Relaxed structures from a DFT study of these cases:
- MoO2Cl2 adsorbed on a full inhibitor layer of butanethiol (bound by BuSH → C4H9S* + ½ H2; 5.7 per nm²) on Ru(0001), with a quarter layer of O in hcp hollows (2×2)
- the reaction MoO2Cl2 → MoO2Cl* + Cl* at a full inhibitor layer of butanethiol (bound by BuSH → C4H9S* + ½ H2; 5.7 per nm²) on Ru(0001), with a quarter layer of O in hcp hollows (2×2)
- the reaction [C4H9S]* + MoO2Cl2 → Cl* + [C4H9S]MoO2Cl at a full inhibitor layer of butanethiol (bound by BuSH → C4H9S* + ½ H2; 5.7 per nm²) on Ru(0001), with a quarter layer of O in hcp hollows (2×2)
- MoO2Cl2 adsorbed on a full inhibitor layer of butanethiol (bound by BuSH → C4H9S* + ½ H2; 5.7 per nm²), less one molecule per cell, on Ru(0001), with a quarter layer of O in hcp hollows (2×2)
- the reaction [C4H9S]* + MoO2Cl2 → Cl* + [C4H9S]MoO2Cl at a full inhibitor layer of butanethiol (bound by BuSH → C4H9S* + ½ H2; 5.7 per nm²), less one molecule per cell, on Ru(0001), with a quarter layer of O in hcp hollows (2×2)

They can include metastable forms and reference structures, such as a clean host or a free molecule. Learned potentials proposed many of the starting structures, and made any amorphous part.

A slab (C36Cl2H81MoO9Ru112S9), relaxed in r2SCAN+rVV10 with the first 56 atoms held:
250
Lattice="14.2712 0 0 -7.1356 12.3592 0 0 0 30" pbc="T T F"
Ru 4.077 0.589 6
Ru 11.213 0.589 6
Ru -0.51 1.471 6
Ru 6.626 1.471 6
Ru 2.039 2.354 6
Ru 9.174 2.354 6
Ru 4.587 3.237 6
Ru 11.723 3.237 6
Ru 0 4.12 6
Ru 7.136 4.12 6
Ru 2.548 5.003 6
Ru 9.684 5.003 6
Ru -2.039 5.885 6
Ru 5.097 5.885 6
Ru 0.51 6.768 6
Ru 7.645 6.768 6
Ru -4.078 7.651 6
Ru 3.058 7.651 6
Ru -1.529 8.534 6
Ru 5.607 8.534 6
Ru 1.019 9.417 6
Ru 8.155 9.417 6
Ru -3.568 10.299 6
Ru 3.568 10.299 6
Ru -1.019 11.182 6
Ru 6.116 11.182 6
Ru -5.606 12.065 6
Ru 1.529 12.065 6
Ru 5.606 0.294 8.126
Ru 12.742 0.294 8.126
Ru 1.019 1.177 8.126
Ru 8.155 1.177 8.126
Ru 3.568 2.06 8.126
Ru 10.703 2.06 8.126
Ru -1.019 2.943 8.126
Ru 6.116 2.943 8.126
Ru 1.529 3.826 8.126
Ru 8.665 3.826 8.126
Ru 4.078 4.708 8.126
Ru 11.213 4.708 8.126
Ru -0.51 5.591 8.126
Ru 6.626 5.591 8.126
Ru 2.039 6.474 8.126
Ru 9.174 6.474 8.126
Ru -2.549 7.357 8.126
Ru 4.587 7.357 8.126
Ru 0 8.239 8.126
Ru 7.136 8.239 8.126
Ru -4.587 9.122 8.126
Ru 2.548 9.122 8.126
Ru -2.039 10.005 8.126
Ru 5.097 10.005 8.126
Ru 0.51 10.888 8.126
Ru 7.645 10.888 8.126
Ru -4.077 11.771 8.126
Ru 3.058 11.771 8.126
Ru 4.094 0.577 10.243
Ru 11.234 0.609 10.227
Ru 9.171 2.331 10.243
Ru 11.729 3.228 10.23
Ru -0.016 4.129 10.236
Ru -2.033 5.914 10.235
Ru 5.097 5.88 10.234
Ru -4.075 7.649 10.213
Ru 3.071 7.649 10.235
Ru -1.5 8.512 10.242
Ru 1.005 9.408 10.231
Ru -3.591 10.308 10.23
Ru 3.589 10.283 10.221
Ru -1.007 11.212 10.236
Ru 6.115 11.187 10.239
Ru 1.509 12.096 10.244
Ru -0.524 1.484 10.263
Ru 6.648 1.454 10.256
Ru 2.046 2.35 10.262
Ru 4.57 3.249 10.27
Ru 7.158 4.128 10.27
Ru 2.565 4.991 10.256
Ru 9.655 5.02 10.268
Ru 7.656 6.747 10.274
Ru 0.488 6.798 10.256
Ru 5.576 8.537 10.281
Ru 8.143 9.424 10.254
Ru -5.597 12.039 10.288
Ru 0.995 1.186 12.318
Ru 10.772 2.062 12.3
Ru 6.151 2.918 12.308
Ru 1.595 3.836 12.331
Ru 11.245 4.703 12.266
Ru -0.609 5.737 12.326
Ru 1.986 6.513 12.309
Ru -2.544 7.328 12.32
Ru 7.139 8.241 12.285
Ru -4.585 9.102 12.266
Ru 2.558 9.142 12.27
Ru -2.026 9.981 12.262
Ru 0.492 10.912 12.3
Ru 3.052 11.77 12.254
Ru 5.711 0.23 12.396
Ru 12.689 0.338 12.361
Ru 3.557 2.102 12.358
Ru -1.09 2.847 12.379
Ru 8.675 3.898 12.41
Ru 4.017 4.646 12.362
Ru 6.647 5.588 12.381
Ru 4.528 7.439 12.401
Ru 5.009 9.937 12.378
Ru 7.731 10.841 12.418
Ru -4.117 11.665 12.383
Ru 9.152 6.488 12.476
Ru 8.188 1.073 12.71
Ru -0.084 8.217 12.795
O -0.052 4.206 13.356
O 4.06 0.533 13.465
O 5.043 5.878 13.503
O 6.084 11.151 13.485
O 9.371 2.467 13.603
O 1.169 9.562 13.614
O -3.997 7.741 13.784
S -0.356 1.513 14.23
S 6.495 1.686 14.225
S 2.976 3.463 14.22
S 8.154 5.288 14.159
S 4.395 8.792 14.323
S -5.087 10.789 14.34
S 0.938 6.704 14.364
S -1.621 9.261 14.416
S 2.192 12.018 14.359
Cl 11.542 4.715 14.581
H 6.79 8.89 14.648
H 1.99 0.699 15.109
H -0.06 10.995 15.051
H -0.003 3.633 15.326
C 5.951 8.529 15.261
H 11.381 0.409 15.36
H 3.505 5.501 15.354
H 6.05 7.448 15.383
H 4.809 4.327 15.49
C -0.943 10.568 15.522
H -1.741 11.315 15.51
C 3.728 4.459 15.582
C -4.95 12.117 15.622
C 10.334 0.492 15.653
H 10.07 1.551 15.685
C -0.121 2.617 15.706
Mo -3.995 8.615 15.652
H 1.567 8.655 15.669
H 7.998 2.64 15.831
H 2.707 7.327 15.846
C 1.645 7.579 15.83
C 7.249 1.853 15.893
C 8.719 5.136 15.905
H -3.898 12.091 15.912
H 7.758 0.902 16.05
H 12.052 2.587 16.022
H 9.137 4.131 15.985
H 9.552 5.827 15.974
O 8.695 8.143 16.068
H 0.813 2.28 16.159
H 5.726 10.323 16.419
H -6.888 12.126 16.549
C -1.318 2.49 16.629
C 5.913 9.257 16.592
H 7.132 6.367 16.66
O -3.562 9.93 16.655
H 5.662 3 16.792
C -5.859 11.847 16.803
C 3.177 4.031 16.924
H 2.092 4.171 16.927
C 7.649 5.445 16.929
Cl -2.79 7.037 16.874
C -0.661 10.075 16.934
H 3.271 11.096 16.898
H 5.495 1.268 16.975
C 6.224 2.085 16.982
H 6.9 4.649 16.956
H -0.149 7.317 16.968
H 6.912 9.175 17.029
H 0.387 9.775 17
H -5.867 10.775 17.015
C 2.891 12.123 16.961
H 12.942 1.493 17.08
H 3.356 2.961 17.088
H 0.972 5.992 17.115
C 0.915 7.086 17.068
H 1.805 12.02 17.068
H 3.881 8.877 17.214
H -1.264 9.196 17.165
H -1.198 4.542 17.257
H 5.014 7.603 17.614
C 4.898 8.693 17.575
C -1.355 3.562 17.719
H 3.727 5.91 17.79
H -1.973 11.496 17.841
H -0.288 11.995 17.813
H 1.691 1.296 17.921
C 3.809 4.849 18.044
C -0.947 11.141 17.982
C 1.735 0.211 18.066
H 11.904 3.59 18.138
H 4.882 4.639 18.082
C 10.567 0.441 18.218
H 11.657 0.352 18.248
H 10.352 1.516 18.176
H 8.963 6.502 18.241
H -4.349 12.32 18.247
C 6.912 2.164 18.345
C 8.295 5.639 18.302
H 1.535 8.756 18.296
H 7.634 1.347 18.427
H 7.504 3.081 18.401
C 1.44 7.668 18.379
H 0.673 3.326 18.474
H 8.933 4.779 18.539
H 2.451 7.299 18.577
C -0.355 3.328 18.842
H 5.02 10.368 18.942
C 5.078 9.277 18.968
H 14.11 0.011 19.102
H 6.598 6.677 19.163
H -0.531 2.364 19.327
C -6.235 12.172 19.276
C 3.172 4.6 19.402
H 2.14 4.953 19.416
C 7.269 5.85 19.407
H -0.485 7.707 19.365
H 6.058 9.017 19.375
C -0.776 10.635 19.406
H 8.891 0.03 19.536
H 5.318 1.198 19.451
C 5.936 2.097 19.511
H 5.265 2.956 19.513
C 0.519 7.319 19.54
H -6.131 11.103 19.477
H 2.97 11.119 19.511
C 2.83 12.202 19.484
H 3.153 3.534 19.644
H -0.428 4.102 19.609
H 6.653 4.96 19.559
H -1.486 9.833 19.616
H 0.23 10.241 19.572
H 0.43 6.236 19.654
H 4.317 8.916 19.663
H -0.943 11.43 20.137
H 1.201 0.358 20.172
H 3.713 5.117 20.197
H 10.422 0.261 20.383
H 7.754 6.082 20.356
H 6.461 2.084 20.468
H 0.883 7.727 20.485

A slab (C32ClH72O7Ru112S8), relaxed in r2SCAN+rVV10 with the first 56 atoms held:
232
Lattice="14.2712 0 0 -7.1356 12.3592 0 0 0 30" pbc="T T F"
Ru 4.077 0.589 6
Ru 11.213 0.589 6
Ru -0.51 1.471 6
Ru 6.626 1.471 6
Ru 2.039 2.354 6
Ru 9.174 2.354 6
Ru 4.587 3.237 6
Ru 11.723 3.237 6
Ru 0 4.12 6
Ru 7.136 4.12 6
Ru 2.548 5.003 6
Ru 9.684 5.003 6
Ru -2.039 5.885 6
Ru 5.097 5.885 6
Ru 0.51 6.768 6
Ru 7.645 6.768 6
Ru -4.078 7.651 6
Ru 3.058 7.651 6
Ru -1.529 8.534 6
Ru 5.607 8.534 6
Ru 1.019 9.417 6
Ru 8.155 9.417 6
Ru -3.568 10.299 6
Ru 3.568 10.299 6
Ru -1.019 11.182 6
Ru 6.116 11.182 6
Ru -5.606 12.065 6
Ru 1.529 12.065 6
Ru 5.606 0.294 8.126
Ru 12.742 0.294 8.126
Ru 1.019 1.177 8.126
Ru 8.155 1.177 8.126
Ru 3.568 2.06 8.126
Ru 10.703 2.06 8.126
Ru -1.019 2.943 8.126
Ru 6.116 2.943 8.126
Ru 1.529 3.826 8.126
Ru 8.665 3.826 8.126
Ru 4.078 4.708 8.126
Ru 11.213 4.708 8.126
Ru -0.51 5.591 8.126
Ru 6.626 5.591 8.126
Ru 2.039 6.474 8.126
Ru 9.174 6.474 8.126
Ru -2.549 7.357 8.126
Ru 4.587 7.357 8.126
Ru 0 8.239 8.126
Ru 7.136 8.239 8.126
Ru -4.587 9.122 8.126
Ru 2.548 9.122 8.126
Ru -2.039 10.005 8.126
Ru 5.097 10.005 8.126
Ru 0.51 10.888 8.126
Ru 7.645 10.888 8.126
Ru -4.077 11.771 8.126
Ru 3.058 11.771 8.126
Ru 4.088 0.587 10.246
Ru 11.228 0.607 10.232
Ru 11.737 3.226 10.245
Ru -0.009 4.111 10.242
Ru -2.035 5.898 10.249
Ru 5.103 5.874 10.226
Ru 0.483 6.784 10.248
Ru -4.07 7.65 10.234
Ru 3.072 7.648 10.248
Ru -1.513 8.516 10.235
Ru 1.01 9.424 10.222
Ru -3.596 10.312 10.248
Ru 3.582 10.28 10.228
Ru -1.006 11.216 10.242
Ru 6.11 11.181 10.237
Ru 1.509 12.093 10.242
Ru -0.53 1.481 10.262
Ru 6.65 1.455 10.253
Ru 9.165 2.337 10.268
Ru 2.041 2.358 10.262
Ru 4.576 3.251 10.26
Ru 7.149 4.134 10.264
Ru 2.568 4.976 10.276
Ru 9.671 5.022 10.269
Ru 7.658 6.745 10.28
Ru 5.571 8.541 10.277
Ru 8.152 9.424 10.268
Ru -5.598 12.031 10.275
Ru -2.017 9.994 12.241
Ru 1.007 1.172 12.313
Ru 10.791 2.048 12.311
Ru 3.561 2.084 12.324
Ru 6.152 2.908 12.308
Ru 11.249 4.692 12.309
Ru -0.559 5.677 12.347
Ru 2.021 6.493 12.298
Ru -2.486 7.358 12.309
Ru 7.122 8.237 12.283
Ru -4.578 9.145 12.34
Ru 2.557 9.13 12.275
Ru 0.443 10.944 12.323
Ru 3.033 11.773 12.268
Ru 5.698 0.22 12.371
Ru 12.683 0.319 12.355
Ru -1.078 2.818 12.401
Ru 1.63 3.812 12.382
Ru 8.69 3.886 12.368
Ru 4.051 4.627 12.383
Ru 6.695 5.597 12.397
Ru 9.134 6.416 12.388
Ru 4.534 7.425 12.392
Ru -0.062 8.192 12.407
Ru 5 9.927 12.39
Ru 7.716 10.854 12.409
Ru -4.136 11.672 12.375
Ru 8.142 1.077 12.725
O -0.043 4.125 13.405
O 4.061 0.552 13.462
O 5.082 5.873 13.505
O -4.012 7.638 13.516
O 1.014 9.481 13.5
O 6.066 11.14 13.494
O 9.359 2.467 13.573
S 0.586 6.774 14.158
S -0.308 1.447 14.251
S 6.513 1.793 14.286
S 3.017 3.666 14.313
S 8.12 5.394 14.27
S 4.381 8.742 14.344
S -5.133 10.677 14.313
H 6.797 8.616 14.442
S 2.089 11.99 14.351
Cl 11.434 4.704 14.69
H 3.047 5.962 15.051
H 2.111 0.581 15.151
C 5.99 8.459 15.187
H -1.035 9.152 15.157
H 11.254 0.369 15.396
H 0.006 3.566 15.353
H 8.431 7.535 15.371
C 3.343 5.027 15.528
H 6.001 7.407 15.484
C 10.2 0.525 15.635
H 9.989 1.593 15.561
H 8.119 3.052 15.613
H 4.431 5.038 15.629
H 9.778 6.414 15.608
C 8.692 6.512 15.643
C -4.701 11.985 15.566
H -3.61 11.99 15.586
C -0.047 2.541 15.723
H -1.692 7.611 15.695
C 0.455 7.733 15.732
H 1.252 8.48 15.694
C 7.316 2.35 15.844
C -0.915 8.357 15.902
H 6.035 10.434 16.003
H 0.923 2.248 16.132
H 12.144 2.479 16.144
H 7.744 1.434 16.257
C 6.2 9.407 16.351
H 6.072 3.963 16.528
H 0.664 7.001 16.516
H 5.313 2.383 16.641
H 7.255 9.351 16.644
C -1.195 2.352 16.696
H 1.573 4.833 16.734
H -2.473 10.494 16.735
C 6.262 2.916 16.784
C 2.662 4.837 16.862
C -5.294 11.697 16.926
H -6.383 11.819 16.896
H 7.03 6.145 16.974
C 8.125 6.079 16.977
H 1.591 12.146 17.023
C 2.678 12.293 16.988
H 13.092 1.328 17.089
H 3.109 11.29 17.084
H 8.375 5.026 17.151
H -3.265 8.979 17.158
H -5.101 10.654 17.205
H 2.932 3.866 17.297
H 2.868 6.926 17.325
C -1.105 8.925 17.305
H 4.271 9.153 17.273
H -1.066 4.364 17.432
C -2.44 9.646 17.423
H -0.286 9.616 17.537
C 5.327 9.102 17.56
H 2.204 1.296 17.75
C -1.171 3.356 17.85
C 3.075 5.964 17.807
H 4.162 5.929 17.942
H 8.499 7.983 17.918
H 5.506 8.068 17.879
H 3.529 0.171 17.968
C 2.437 0.254 17.994
H 9.831 1.81 18.034
H -1.047 8.114 18.039
C 8.683 6.922 18.122
C 10.225 0.797 18.176
H 11.313 0.897 18.206
C 6.681 2.794 18.247
H 9.771 6.801 18.156
H 12.122 3.335 18.342
H 0.913 3.135 18.445
H 7.656 3.272 18.394
H -2.616 10.023 18.434
H 5.412 11.089 18.421
H 6.825 1.733 18.482
C 5.606 10.053 18.715
C -0.086 3.083 18.882
H 5.54 4.471 19.01
H 1.296 5.964 19.044
H 6.652 9.991 19.026
H 4.679 2.932 19.064
C 5.658 3.401 19.196
C 2.382 5.901 19.159
H -0.207 2.086 19.313
H -6.303 12.319 19.422
C -5.212 12.275 19.386
H 8.633 0.155 19.501
C 9.724 0.223 19.495
C 8.071 6.544 19.465
H 6.989 6.7 19.458
H 4.984 9.831 19.584
H -0.121 3.805 19.701
H 2.603 4.962 19.673
H 8.249 5.49 19.693
H -4.915 11.262 19.673
H 2.981 11.575 19.655
H 2.698 6.722 19.806
H 2.31 0.606 20.139
H 5.952 3.277 20.24
H 10.027 0.839 20.344
H 8.488 7.139 20.279

A molecule (C4ClH9MoO2S), relaxed in r2SCAN+rVV10:
18
C4ClH9MoO2S
C 0.229 0.28 2.847
C -0.313 0.788 1.517
C -0.417 -0.326 0.478
C -0.961 0.194 -0.839
S -1.095 -1.133 -2.114
H -0.422 -0.49 3.266
H 1.221 -0.156 2.722
H 0.307 1.086 3.577
H 0.339 1.579 1.13
H -1.297 1.243 1.666
H 0.571 -0.766 0.312
H -1.066 -1.124 0.849
H -0.351 1.013 -1.228
H -1.98 0.573 -0.736
Mo 0.946 -0.844 -3.113
O 1.299 -2.27 -3.934
O 2.076 -0.586 -1.884
Cl 0.914 0.938 -4.517
